Simulation summary

formula	space group	case	method	remark	thermoelectric power at 300 K and a carrier density of 1e+18 cm⁻³ [uV/K]	thermoelectric power at 300 K and a carrier density of 1e+19 cm⁻³ [uV/K]	thermoelectric power at 300 K and a carrier density of 1e+20 cm⁻³ [uV/K]	thermoelectric power at 300 K and a carrier density of 1e+21 cm⁻³ [uV/K]
H-type lanthanum disilicate	-	electron carriers	r²SCAN+SOC	The electrons are so heavy that they may hop rather than move in bands, which the calculation assumes	-854	-655	-457	-257
Fe2P-type Pt2Ge	P-62m, hexagonal	hole carriers	HSE06+SOC	-	2	2	2	2